Simulation summary

With r2SCAN+D3(BJ), we obtain for Cl substituting for O (1-fold site) in BaH5O3Br (P4/nmm) (1 in 12) (remark: doubtful) a ΔE_sub of 3.50 eV.
Calculations on As substituting for Si (As_Si) in zirconium silicon sulfide (ZrSiS) (P4/nmm) (on 1 of 8 sublattice sites) with LDA (remark: doubtful: it includes the strain energy of another functional's geometry) yield a ΔE_sub of 0.23 eV.
With PBEsol, we obtain for ThIrBi (F-43m) a polycrystalline shear modulus in the Voigt-Reuss-Hill approximation of 46.43 GPa, a Hill Young's modulus EH of 123.7 GPa, a second-order elastic constant C11 of 209.2 GPa, a second-order elastic constant C12 of 78.91 GPa, a second-order elastic constant C44 of 36.93 GPa and a Poisson's ratio from the Hill-averaged bulk and shear moduli of 0.332.
Calculations on a neutral V-on-Ge antisite in VW4Ge2Si8 (Fmm2) (45-atom cell, from the pure elements) with r2SCAN yield a defect formation enthalpy ΔHf of 0.59 eV.
Calculations on a neutral Ru-site vacancy (V_Ru) in CaRuB (P4/nmm) (supercell size: 24 atoms) with PBEsol yield an average DOS within approximately ±0.4 eV of the Fermi level of 0.580 states/eV per atom.
With PBEsol, we obtain for BaPt2In (P6_3/mmc) an average volume per atom of 25.2 Å³/atom.
With WC, we obtain for Zn substituting for In (Zn_In) in ScCd3InO6 (R3m) (on 1 of 4 sublattice sites) a calculated gap between the highest occupied and lowest unoccupied levels of 0.000 eV.
With HSE06, we obtain for P substituting for Ge (P_Ge) (site 2 of 6) in PbSi5Ge6 (P3m1) (on 1 of 18 sublattice sites) an average DOS within approximately ±0.4 eV of the Fermi level of 0.165 states/eV per atom.